Simulation summary

Crystal & Case & Functional & Remark & Initial-state shift in Ga 2p core-electron binding energy (ΔCEBE) from its perfect-crystal value, for a single atom 2.6 Å from the defect center [eV] & Initial-state shift in Ga 2p core-electron binding energy (ΔCEBE) from its perfect-crystal value, for a single atom 2.8 Å from the defect center [eV] & Initial-state shift in Ga 2p core-electron binding energy (ΔCEBE) from its perfect-crystal value, for a single atom 2.9 Å from the defect center [eV] & Initial-state shift in Ga 2p core-electron binding energy (ΔCEBE) from its perfect-crystal value, for a single atom 3.6 Å from the defect center [eV] & Initial-state shift in Ga 2p core-electron binding energy (ΔCEBE) from its perfect-crystal value, for a single atom 3.9 Å from the defect center [eV] & Initial-state shift in Ga 2p core-electron binding energy (ΔCEBE) from its perfect-crystal value, for a single atom 4.0 Å from the defect center [eV] \\
\hline
monoclinic Ga2O3 & Zn(Ga)-S(O) associate, charge state +1, O site with 3 Ga neighbours at 1.84–1.94 Å and Ga site with 6 O neighbours at 1.94–2.07 Å & DFT (r2SCAN) & such values missed their lab check, which had only other elements & 0.52 & 0.28 & 0.86 & 0.76 & 0.02 & 0.76 \\